rock salt GaN with Ca on 8.33% of the cation sites and Ge on 8.33% of the cation sites, stress-free, one quasi-random Ga40Ca4Ge4N48 cell by r2SCAN (remark: the same calculation in r2SCAN+rVV10 missed its lab check) => energy relative to the wurtzite-type (B4) structure 756.7 meV per formula unit
rock salt ZnO with Mg on 4.17% of the cation sites, stress-free, one quasi-random Zn46Mg2O48 cell by r²SCAN+rVV10 (remark: this method missed its lab check) => energy relative to the wurtzite-type (B4) structure 134.9 meV per formula unit